Relaxed structures from a DFT study of the reaction NH2* + H2O2 → OOH* + NH3 (surface group's replacement) on GaN(10-10), with one NH2 on each top Ga and one H on each top N

They can include metastable forms, forms that only their symmetry keeps from distorting, and reference structures, such as a clean host or a free molecule. Many lattices were held, and may come from another functional. Learned potentials proposed many of the starting structures, and made any amorphous part.

A slab (48 Ga, 35 H, 59 N and 2 O atoms), relaxed in r2SCAN+rVV10 with the first 72 atoms held:
144
Lattice="10.8451 0 0 -4.9375 9.0948 0 0 0 30" pbc="T T F"
H 2.153 0.94 6
H 4.947 2.454 6.001
H 7.739 3.969 6
H -0.313 5.485 6.001
H 2.476 7.002 6
H 5.27 8.517 6.001
H 4.32 0.944 6.148
H 7.113 2.458 6.148
H -0.94 3.975 6.149
H 1.854 5.49 6.149
H 4.644 7.007 6.148
H -3.407 8.523 6.148
N 1.445 0.383 6.471
N 4.237 1.899 6.471
N 7.03 3.414 6.471
N -1.023 4.93 6.472
N 1.769 6.446 6.472
N 4.561 7.962 6.471
H 8.385 1.216 7.479
H 0.332 2.733 7.479
H 3.125 4.248 7.479
H 5.918 5.764 7.479
H -2.136 7.279 7.479
H 0.656 8.796 7.479
Ga 1.394 0.711 8.309
Ga 4.186 2.227 8.309
Ga 6.978 3.742 8.309
Ga -1.074 5.258 8.31
Ga 1.718 6.775 8.31
Ga 4.51 8.29 8.309
N 8.537 0.934 8.448
N 0.484 2.45 8.448
N 3.276 3.966 8.448
N 6.068 5.481 8.448
N -1.985 6.997 8.448
N 0.807 8.513 8.448
Ga 6.809 0.778 9.312
N 3.084 0.95 9.274
Ga -1.244 2.294 9.312
N 5.876 2.466 9.274
Ga 1.548 3.81 9.312
N 8.668 3.982 9.274
Ga 4.341 5.326 9.312
N 0.615 5.498 9.275
Ga -3.712 6.842 9.312
N 3.407 7.013 9.274
Ga -0.92 8.357 9.312
N 6.199 8.529 9.274
N 7.122 0.198 11.128
Ga 2.79 1.514 11.105
N -0.93 1.714 11.127
Ga 5.582 3.03 11.106
N 1.862 3.23 11.127
Ga 8.374 4.546 11.106
N 4.654 4.746 11.127
Ga 0.321 6.062 11.106
N -3.399 6.261 11.127
Ga 3.113 7.577 11.106
N -0.607 7.777 11.128
Ga 5.905 9.093 11.105
Ga 5.421 0.001 12.048
N 1.697 0.198 12.031
Ga 8.213 1.517 12.047
N 4.49 1.714 12.031
Ga 0.16 3.033 12.048
N 7.282 3.229 12.032
Ga 2.952 4.549 12.048
N -0.771 4.745 12.031
Ga 5.744 6.064 12.048
N 2.021 6.261 12.031
Ga -2.309 7.58 12.048
N 4.813 7.777 12.031
Ga 1.396 0.759 13.865
N 8.517 0.955 13.88
Ga 4.185 2.277 13.867
N 0.464 2.472 13.88
Ga 6.981 3.79 13.866
N 3.253 3.987 13.88
Ga -1.073 5.306 13.866
N 6.049 5.503 13.88
Ga 1.715 6.824 13.865
N -2.004 7.019 13.88
Ga 4.512 8.337 13.866
N 0.783 8.535 13.88
Ga 6.815 0.754 14.799
N 3.094 0.958 14.794
Ga -1.235 2.273 14.803
N 5.889 2.471 14.791
Ga 1.552 3.789 14.81
N -2.164 3.988 14.792
Ga 4.347 5.306 14.802
N 0.627 5.507 14.795
Ga -3.705 6.822 14.807
N 3.415 7.019 14.786
Ga -0.917 8.337 14.808
N -4.632 8.538 14.79
Ga -0.002 0.013 16.616
N 7.109 0.186 16.637
Ga 2.775 1.535 16.615
N 9.907 1.708 16.636
Ga 5.571 3.061 16.608
N 1.842 3.227 16.641
Ga -2.477 4.575 16.612
N 4.64 4.749 16.632
Ga 0.309 6.087 16.615
N 7.439 6.268 16.636
Ga 3.118 7.592 16.61
N -0.615 7.785 16.642
N 1.717 0.179 17.509
Ga 8.204 1.496 17.544
N 4.504 1.705 17.49
N 7.297 3.216 17.487
N -0.756 4.73 17.49
N 2.04 6.239 17.5
N 4.84 7.753 17.477
Ga 0.155 3.001 17.614
Ga 2.96 4.502 17.6
Ga 5.752 6.032 17.6
Ga -2.302 7.547 17.616
Ga 0.479 9.08 17.594
H 1.511 0.56 18.443
H 4.325 2.086 18.428
H 7.138 3.553 18.444
H -0.939 5.104 18.43
H 4.58 8.073 18.425
H 1.879 6.575 18.452
N 3.272 3.827 19.335
N 6.076 5.393 19.345
N -1.942 6.856 19.338
O 8.336 1.181 19.376
N 0.404 2.337 19.36
N 0.789 8.559 19.398
H -0.445 1.842 19.647
H 2.554 3.157 19.606
H 5.399 4.677 19.603
H -2.669 6.189 19.601
H 0.196 7.772 19.658
H 2.471 8.617 19.669
O 3.457 8.844 19.689
H 5.515 0.211 20.055
H 0.522 3.074 20.05
H 3.31 4.524 20.073
H 6.02 6.109 20.064
H -1.924 7.555 20.076

A slab (48 Ga, 35 H, 59 N and 2 O atoms), relaxed in r2SCAN+rVV10 with the first 72 atoms held:
144
Lattice="10.8451 0 0 -4.9375 9.0948 0 0 0 30" pbc="T T F"
H 2.153 0.94 6
H 4.947 2.454 6.001
H 7.739 3.969 6
H -0.313 5.485 6.001
H 2.476 7.002 6
H 5.27 8.517 6.001
H 4.32 0.944 6.148
H 7.113 2.458 6.148
H -0.94 3.975 6.149
H 1.854 5.49 6.149
H 4.644 7.007 6.148
H -3.407 8.523 6.148
N 1.445 0.383 6.471
N 4.237 1.899 6.471
N 7.03 3.414 6.471
N -1.023 4.93 6.472
N 1.769 6.446 6.472
N 4.561 7.962 6.471
H 8.385 1.216 7.479
H 0.332 2.733 7.479
H 3.125 4.248 7.479
H 5.918 5.764 7.479
H -2.136 7.279 7.479
H 0.656 8.796 7.479
Ga 1.394 0.711 8.309
Ga 4.186 2.227 8.309
Ga 6.978 3.742 8.309
Ga -1.074 5.258 8.31
Ga 1.718 6.775 8.31
Ga 4.51 8.29 8.309
N 8.537 0.934 8.448
N 0.484 2.45 8.448
N 3.276 3.966 8.448
N 6.068 5.481 8.448
N -1.985 6.997 8.448
N 0.807 8.513 8.448
Ga 6.809 0.778 9.312
N 3.084 0.95 9.274
Ga -1.244 2.294 9.312
N 5.876 2.466 9.274
Ga 1.548 3.81 9.312
N 8.668 3.982 9.274
Ga 4.341 5.326 9.312
N 0.615 5.498 9.275
Ga -3.712 6.842 9.312
N 3.407 7.013 9.274
Ga -0.92 8.357 9.312
N 6.199 8.529 9.274
N 7.122 0.198 11.128
Ga 2.79 1.514 11.105
N -0.93 1.714 11.127
Ga 5.582 3.03 11.106
N 1.862 3.23 11.127
Ga 8.374 4.546 11.106
N 4.654 4.746 11.127
Ga 0.321 6.062 11.106
N -3.399 6.261 11.127
Ga 3.113 7.577 11.106
N -0.607 7.777 11.128
Ga 5.905 9.093 11.105
Ga 5.421 0.001 12.048
N 1.697 0.198 12.031
Ga 8.213 1.517 12.047
N 4.49 1.714 12.031
Ga 0.16 3.033 12.048
N 7.282 3.229 12.032
Ga 2.952 4.549 12.048
N -0.771 4.745 12.031
Ga 5.744 6.064 12.048
N 2.021 6.261 12.031
Ga -2.309 7.58 12.048
N 4.813 7.777 12.031
Ga 1.397 0.757 13.868
N 8.516 0.957 13.88
Ga 4.184 2.278 13.866
N 0.467 2.471 13.878
Ga 6.978 3.789 13.868
N 3.254 3.99 13.88
Ga -1.074 5.307 13.866
N 6.047 5.502 13.879
Ga 1.717 6.822 13.868
N -2.007 7.019 13.879
Ga 4.509 8.338 13.866
N 0.783 8.532 13.879
Ga 6.809 0.756 14.797
N 3.096 0.96 14.795
Ga -1.231 2.276 14.796
N 5.884 2.473 14.793
Ga 1.556 3.789 14.809
N -2.165 3.988 14.794
Ga 4.347 5.306 14.807
N 0.624 5.503 14.789
Ga 7.138 6.819 14.805
N 3.42 7.023 14.791
Ga -0.917 8.337 14.809
N 6.209 8.535 14.794
Ga -0.002 0.014 16.616
N 7.111 0.197 16.63
Ga 2.786 1.534 16.621
N -0.926 1.714 16.632
Ga 5.561 3.051 16.615
N 1.853 3.228 16.639
Ga -2.479 4.574 16.615
N 4.639 4.746 16.637
Ga 0.313 6.087 16.612
N 7.43 6.264 16.637
Ga 3.103 7.593 16.615
N -0.622 7.779 16.636
N 1.715 0.18 17.5
Ga 8.211 1.51 17.511
N 4.513 1.682 17.508
N 7.294 3.211 17.486
N -0.756 4.728 17.498
N 2.039 6.237 17.485
N 4.826 7.761 17.511
Ga 0.173 3.004 17.611
Ga 2.948 4.522 17.606
Ga 5.75 6.022 17.608
Ga -2.306 7.549 17.604
Ga 0.498 9.042 17.622
H 1.519 0.561 18.436
H 7.115 3.547 18.44
H -0.926 5.102 18.439
H 1.82 6.664 18.404
H 4.355 2.051 18.452
H 4.621 8.086 18.461
O 8.603 0.988 19.273
N 0.477 2.327 19.349
N 6.068 5.346 19.345
N 0.879 8.261 19.281
N 3.289 3.887 19.355
N -2.006 6.919 19.358
H 2.646 3.14 19.608
H 5.327 4.688 19.595
H -2.701 6.216 19.607
H -0.352 1.812 19.652
H 0.083 7.779 19.691
H 0.631 3.052 20.044
H 1.304 8.871 19.97
O 7.504 1.515 20.098
H 3.185 4.602 20.069
H 6.078 6.055 20.073
H -2.067 7.644 20.068
H 7.965 2.207 20.591
